{"formula": "PbSi2Ge", "sg": "Cm", "xc": "HSE06 hybrid DFT", "volume [Å³/atom]": 25}
{"formula": "Mo3WSe12", "sg": "P-1", "xc": "DFT (PBEsol)", "volume [Å³/atom]": 22}
{"formula": "Au8TiZr", "sg": "#83", "xc": "PET-OMAD-S (machine-learned potential)", "volume [Å³/atom]": 17}
{"formula": "SnGeSi2O8", "sg": "#65", "xc": "DFT (PBEsol)", "volume [Å³/atom]": 9}
{"formula": "Sc2O2Se", "sg": "#164", "case": "-3% uniaxial strain along [0001]", "xc": "rVV10", "volume [Å³/atom]": 15}
{"formula": "zinc-blende magnesium selenide", "sg": "#216", "xc": "r2SCAN meta-GGA", "volume [Å³/atom]": 26}
{"formula": "Hg5Se4Te", "sg": "#160", "xc": "HSE06 hybrid DFT", "volume [Å³/atom]": 31}
{"formula": "Si7C5", "sg": "P31m", "xc": "DFT-LDA", "volume [Å³/atom]": 11}